| Compound | Case | Functional | Remark | Result |
|---|---|---|---|---|
| decomposition of MoO2Br2* to MoOBr2* + O* over silicon-terminated tetragonal MoSi2(112) with preadsorbed hydrogen (7.3 atoms/nm²) | 1.24 nm² cell | harmonic transition-state theory on rev-vdW-DF2 | this method missed its lab check on clean surfaces' barriers; the surface itself rearranges; the layer rearranges into a higher form than its reference, and a lower one may exist; may be too fast, as any rise to the separated fragments isn't counted | log10 of the rate constant of the forward reaction in s⁻¹ at 200 °C 6.1; log10 of the rate constant of the forward reaction in s⁻¹ at 300 °C 7.3; log10 of the rate constant of the forward reaction in s⁻¹ at 400 °C 8.2; log10 of the probability of reaction per impinging gas molecule at 300 °C, provided the layer does not block it 0.0 |
| reaction Cu(CH3CH(CH2)CH3)* → Cu(CH3C(CH2)CH3)* + H* on Al/Cu-terminated θ-CuAl2(101) | - | harmonic transition-state theory on RPBE//rev-vdW-DF2 | a bond is so stretched that an adsorbate may be little more than its pieces | log10 of the rate constant of the forward reaction in s⁻¹ at 200 °C 4.6; log10 of the rate constant of the forward reaction in s⁻¹ at 300 °C 6.0; log10 of the rate constant of the forward reaction in s⁻¹ at 400 °C 7.0 |
| reaction CoCp2* → Co(Cp)* + (Cp)* on Co/Si-terminated CoSi(100) precovered with 5.1 CH3 per nm² | 1.56 nm² cell | harmonic transition-state theory on rev-vdW-DF2 | this method missed its lab check on clean surfaces' barriers; a lower path may have been missed; DFT didn't follow the whole path; may be too fast, as any rise to the separated fragments isn't counted | log10 of the rate constant of the forward reaction in s⁻¹ at 200 °C -7.3; log10 of the rate constant of the forward reaction in s⁻¹ at 300 °C -3.7; log10 of the rate constant of the forward reaction in s⁻¹ at 400 °C -1.1; log10 of the probability of reaction per impinging gas molecule at 300 °C, provided the layer does not block it -15.6 |
| the reaction SiCl4* → SiCl3* + Cl* on Si-terminated Mo3Si(110) precovered with 8.9 O per nm² | 1.35 nm² cell | harmonic transition-state theory on RPBE//rev-vdW-DF2 | the layer has a lower arrangement that the search missed; the layer rearranges into a higher form than its reference, and a lower one may exist; the reactant is unbound in this method, so this means little | log10 of the rate constant of the forward reaction in s⁻¹ at 200 °C -5.5; log10 of the rate constant of the forward reaction in s⁻¹ at 300 °C -2.4; log10 of the rate constant of the forward reaction in s⁻¹ at 400 °C -0.3 |
| Co(CO)_ads → Co_ads + CO_ads on cobalt (0001) | - | harmonic transition-state theory on rev-vdW-DF2 | this method missed its lab check on barriers; a ligand is bound by another atom than usual | log10 of the rate constant of the forward reaction in s⁻¹ at 200 °C 11.8; log10 of the rate constant of the forward reaction in s⁻¹ at 300 °C 12.0; log10 of the rate constant of the forward reaction in s⁻¹ at 400 °C 12.1 |
| CH3C(ads) → CH2C(ads) + H(ads) on Al-terminated Ni2Al3(10-11) | - | harmonic transition-state theory on r2SCAN+rVV10//rev-vdW-DF2 | the same calculation in rev-vdW-DF2 missed its lab check on barriers | log10 of the rate constant of the forward reaction in s⁻¹ at 200 °C -0.7; log10 of the rate constant of the forward reaction in s⁻¹ at 300 °C 1.6; log10 of the rate constant of the forward reaction in s⁻¹ at 400 °C 3.2; log10 of the reverse rate coefficient in s⁻¹ per surface site at 300 °C, for unit coverages of the reacting species 4.0 |
| CH3CH(CH3)OH* → CH3CH(CH2)OH* + H* step on the (0001) facet of Ru precovered with 1.3 COD per nm² | 1.59 nm² cell, cod: 1,5-cyclooctadiene | harmonic transition-state theory on rev-vdW-DF2 | this method missed its lab check on clean surfaces' barriers; may be too fast, as any rise to the separated fragments isn't counted | log10 of the rate constant of the forward reaction in s⁻¹ at 200 °C 5.7; log10 of the rate constant of the forward reaction in s⁻¹ at 300 °C 6.8; log10 of the rate constant of the forward reaction in s⁻¹ at 400 °C 7.6 |
| reaction BF* + H* → HF* + B* on Rh(100) | - | harmonic transition-state theory on rev-vdW-DF2 | this method missed its lab check on barriers | base-10 logarithm of the per-site forward rate constant in s⁻¹ at 200 °C and unit coverages -8.1; base-10 logarithm of the per-site forward rate constant in s⁻¹ at 300 °C and unit coverages -4.4; base-10 logarithm of the per-site forward rate constant in s⁻¹ at 400 °C and unit coverages -1.8; log10 of the reverse rate coefficient in s⁻¹ per surface site at 300 °C, for unit coverages of the reacting species 6.8 |
| *CH3CH(CH)N → *CH3C(CH)N + *H on the Co/Si-terminated CoSi2(110) facet | - | harmonic transition-state theory on rev-vdW-DF2 | this method missed its lab check on barriers | log10 of the rate constant of the forward reaction in s⁻¹ at 200 °C 7.6; log10 of the rate constant of the forward reaction in s⁻¹ at 300 °C 8.6; log10 of the rate constant of the forward reaction in s⁻¹ at 400 °C 9.3; log10 of the reverse rate coefficient in s⁻¹ per surface site at 300 °C, for unit coverages of the reacting species 6.9 |
| the reaction Ti(CH3CH(CH3)O)* → Ti(CH3CH(CH2)O)* + H* on Si/Ti-terminated Ti5Si3(0001) | - | harmonic transition-state theory on rev-vdW-DF2 | this method missed its lab check on barriers; the program warned about an electronic state | log10 of the rate constant of the forward reaction in s⁻¹ at 200 °C 7.6; log10 of the rate constant of the forward reaction in s⁻¹ at 300 °C 8.4; log10 of the rate constant of the forward reaction in s⁻¹ at 400 °C 9.0; log10 of the reverse rate coefficient in s⁻¹ per surface site at 300 °C, for unit coverages of the reacting species -5.1 |
| the reaction Al(N(CH3)2)Cl* → Al(N(CH3)2)* + Cl* on Al/Ru-terminated RuAl(110) | - | harmonic transition-state theory on r2SCAN+rVV10//rev-vdW-DF2 | the same calculation in rev-vdW-DF2 missed its lab check on barriers; the slab's lower magnetic state isn't used | log10 of the rate constant of the forward reaction in s⁻¹ at 200 °C 8.8; log10 of the rate constant of the forward reaction in s⁻¹ at 300 °C 9.3; log10 of the rate constant of the forward reaction in s⁻¹ at 400 °C 9.8; log10 of the reverse rate coefficient in s⁻¹ per surface site at 300 °C, for unit coverages of the reacting species 10.6 |
| reaction Si3H8* → SiH3SiH2SiH2* + H* on Si-terminated C54-TiSi2(111) precovered with 3.9 (Cp) per nm² | 1.82 nm² cell | harmonic transition-state theory on rev-vdW-DF2 | this method missed its lab check on clean surfaces' barriers; it may split as it lands; the layer has a lower arrangement that the search missed; the barrier may be too high, as the path starts above the reactants' lowest state; the barrier may be too low, as DFT didn't follow the whole path | log10 of the rate constant of the forward reaction in s⁻¹ at 200 °C -5.7; log10 of the rate constant of the forward reaction in s⁻¹ at 300 °C -2.7; log10 of the rate constant of the forward reaction in s⁻¹ at 400 °C -0.5 |
| O*-mediated conversion of methylcyclopentadienyl (MeCp*) to cyclo[C(CH2)CHCHCHCH]* with formation of OH*, on Ir(100) | - | harmonic transition-state theory on r2SCAN+rVV10//rev-vdW-DF2 | the same calculation in rev-vdW-DF2 missed its lab check on barriers; the barrier may be too low, as DFT didn't follow the whole path | base-10 logarithm of the per-site forward rate constant in s⁻¹ at 200 °C and unit coverages 5.7; base-10 logarithm of the per-site forward rate constant in s⁻¹ at 300 °C and unit coverages 6.8; base-10 logarithm of the per-site forward rate constant in s⁻¹ at 400 °C and unit coverages 7.6; log10 of the reverse rate coefficient in s⁻¹ per surface site at 300 °C, for unit coverages of the reacting species 2.4 |
| SiH2I2* → SiHI2* + H* on the Ni-terminated (100) surface of δ-Ni2Si (b < a < c setting) with 2.9 CH2CHCH2/nm² preadsorbed | 1.05 nm² cell | harmonic transition-state theory on r2SCAN+rVV10//rev-vdW-DF2 | the same calculation in rev-vdW-DF2 missed its lab check on clean surfaces' barriers; the layer rearranges into a higher form than its reference, and a lower one may exist; it may split as it lands | log10 of the rate constant of the forward reaction in s⁻¹ at 200 °C 12.3; log10 of the rate constant of the forward reaction in s⁻¹ at 300 °C 12.4; log10 of the rate constant of the forward reaction in s⁻¹ at 400 °C 12.6 |
| the reaction Al(C2H5)(CH3O)* → Al(CH3O)* + C2H5* on Al-terminated D023-ZrAl3(110) | - | harmonic transition-state theory on r2SCAN+rVV10//rev-vdW-DF2 | the same calculation in rev-vdW-DF2 missed its lab check on barriers | log10 of the rate constant of the forward reaction in s⁻¹ at 200 °C 2.8; log10 of the rate constant of the forward reaction in s⁻¹ at 300 °C 4.4; log10 of the rate constant of the forward reaction in s⁻¹ at 400 °C 5.5; log10 of the reverse rate coefficient in s⁻¹ per surface site at 300 °C, for unit coverages of the reacting species 11.0 |
| splitting of surface-bound SiCl3CH2CHCH2 into surface-bound SiCl2CH2CHCH2 and one chlorine adatom on the nickel/silicon-terminated (010) face of NiSi (b the shortest axis, c the longest) | - | harmonic transition-state theory on r2SCAN+rVV10//rev-vdW-DF2 | the same calculation in rev-vdW-DF2 missed its lab check on barriers; the saddle is mainly another motion than the bond's breaking | log10 of the rate constant of the forward reaction in s⁻¹ at 200 °C 6.9; log10 of the rate constant of the forward reaction in s⁻¹ at 300 °C 7.9; log10 of the rate constant of the forward reaction in s⁻¹ at 400 °C 8.5; log10 of the reverse rate coefficient in s⁻¹ per surface site at 300 °C, for unit coverages of the reacting species -3.2; log10 of the fraction of gas-phase collisions with the surface that lead to reaction at 300 °C 0.0 |
| reaction Sc(Me-amd)Cp2* → ScCp2* + Me-amd* on Al/Sc-terminated Al3Sc(111) precovered with 2.5 CH3CH(CH2)CH3 per nm² | 2.03 nm² cell, Me-amd: N,N'-dimethylacetamidinate | harmonic transition-state theory on optB88-vdW//rev-vdW-DF2 | the same calculation in rev-vdW-DF2 missed its lab check on clean surfaces' barriers; the barrier may be far too high, as the path may not begin at the reactant's lowest pose; may be too fast, as any rise to the separated fragments isn't counted | log10 of the rate constant of the forward reaction in s⁻¹ at 200 °C -15.2; log10 of the rate constant of the forward reaction in s⁻¹ at 300 °C -10.8; log10 of the rate constant of the forward reaction in s⁻¹ at 400 °C -7.7; log10 of the probability of reaction per impinging gas molecule at 300 °C, provided the layer does not block it -16.3 |
| surface reaction CH3Br* → CH3* + Br* over ZrSi2(021), Si-terminated, axes c < a < b | - | harmonic transition-state theory on r2SCAN+rVV10//rev-vdW-DF2 | the same calculation in rev-vdW-DF2 missed its lab check on barriers | log10 of the rate constant of the forward reaction in s⁻¹ at 200 °C 4.7; log10 of the rate constant of the forward reaction in s⁻¹ at 300 °C 6.2; log10 of the rate constant of the forward reaction in s⁻¹ at 400 °C 7.2; log10 of the reverse rate coefficient in s⁻¹ per surface site at 300 °C, for unit coverages of the reacting species -16.2; log10 of the fraction of gas-phase collisions with the surface that lead to reaction at 300 °C -4.3 |
| reaction MoH2Cp2* + H* → MoHCp2* + H2* on Mo(110) precovered with 4.6 H per nm² | 1.75 nm² cell | harmonic transition-state theory on RPBE//rev-vdW-DF2 | an adsorbate's ring lies on the surface, and has nearly left its metal; only an estimate, as no saddle converged; may be too fast, as any rise to the separated fragments isn't counted | base-10 logarithm of the per-site forward rate constant in s⁻¹ at 200 °C and unit coverages -11.2; base-10 logarithm of the per-site forward rate constant in s⁻¹ at 300 °C and unit coverages -6.9; base-10 logarithm of the per-site forward rate constant in s⁻¹ at 400 °C and unit coverages -3.9 |
| reaction AlI3* → AlI2* + I* on Al-terminated γ-TiAl(110) precovered with 3.7 CH3CH(CH3)O per nm² | 1.37 nm² cell | harmonic transition-state theory on RPBE//rev-vdW-DF2 | the surface itself rearranges; the layer rearranges into a higher form than its reference, and a lower one may exist; it may split as it lands; the saddle has no imaginary mode on a rigid slab; the search may have missed a lower arrangement of the layer; the barrier may be too low, as DFT didn't follow the whole path; an earlier saddle may be higher; may be too fast, as any rise to the separated fragments isn't counted; the reactant is unbound in this method, so this means little | log10 of the rate constant of the forward reaction in s⁻¹ at 200 °C 10.9; log10 of the rate constant of the forward reaction in s⁻¹ at 300 °C 11.1; log10 of the rate constant of the forward reaction in s⁻¹ at 400 °C 11.3 |
| the reaction SiH2Cl2* → SiHCl2* + H* on Si-terminated MnP-type RhSi(011) (axes b < a < c) precovered with 12.6 Si per nm² | 1.58 nm² cell | harmonic transition-state theory on r2SCAN+rVV10//rev-vdW-DF2 | the same calculation in rev-vdW-DF2 missed its lab check on clean surfaces' barriers; the search may have missed a lower arrangement of the layer | log10 of the rate constant of the forward reaction in s⁻¹ at 200 °C 7.5; log10 of the rate constant of the forward reaction in s⁻¹ at 300 °C 8.1; log10 of the rate constant of the forward reaction in s⁻¹ at 400 °C 8.6; log10 of the reverse rate coefficient in s⁻¹ per surface site at 300 °C, for unit coverages of the reacting species 0.4; log10 of the fraction of gas-phase collisions with the surface that lead to reaction at 300 °C -4.2 |
| reaction Al(Me-amd)(C2H5)* → Al(Me-amd)* + C2H5* on Al/Cu-terminated η2-CuAl(001) (axes b < c < a) | Me-amd: N,N'-dimethylacetamidinate | harmonic transition-state theory on r2SCAN+rVV10//rev-vdW-DF2 | the same calculation in rev-vdW-DF2 missed its lab check on barriers; a much lower path may exist | log10 of the rate constant of the forward reaction in s⁻¹ at 200 °C -2.2; log10 of the rate constant of the forward reaction in s⁻¹ at 300 °C 1.0; log10 of the rate constant of the forward reaction in s⁻¹ at 400 °C 3.3; log10 of the reverse rate coefficient in s⁻¹ per surface site at 300 °C, for unit coverages of the reacting species 8.1 |
| N2H4* + I* → NH2NH* + HI* on the Mo/N-terminated β-Mo2N(001) surface | - | harmonic transition-state theory on optB88-vdW//rev-vdW-DF2 | the same calculation in rev-vdW-DF2 missed its lab check on barriers | base-10 logarithm of the per-site forward rate constant in s⁻¹ at 200 °C and unit coverages -6.2; base-10 logarithm of the per-site forward rate constant in s⁻¹ at 300 °C and unit coverages -2.8; base-10 logarithm of the per-site forward rate constant in s⁻¹ at 400 °C and unit coverages -0.4; log10 of the reverse rate coefficient in s⁻¹ per surface site at 300 °C, for unit coverages of the reacting species 10.0 |